We ran r2SCAN on Mg$_{6}$AuSn$_{2}$ in Immm, No. 71 and found that its absorption of a small sphere in water (400 to 700 nm) is 12 μm²/μm³ and its absorption of a small sphere in water (700 to 1350 nm) is 10 μm²/μm³.
When Mg$_{2}$NbIr$_{2}$ in Cmmm, No. 65 is calculated with r2SCAN, the absorption of a small sphere in water (400 to 700 nm) is 13 μm²/μm³ and the absorption of a small sphere in water (700 to 1350 nm) is 5.0 μm²/μm³.